Computed values

When the etch step *AsH + HBr(g) → Br (on 1 In) + *AsH-H (HBr splitting its H-Br bond; once the site has reacted with 1 HBr) on bare In0.5Ga0.5As(110) (1.46 nm² cell) is calculated with r2SCAN+rVV10 (remark: the alloy is an ordered stand-in), the As-H distance at the transition state (a bond that the reaction forms) is 1.76 Å, the Br-H distance at the transition state (a bond that the reaction breaks) is 1.82 Å and the lower bound on the transition state's imaginary frequency is 395 cm-1.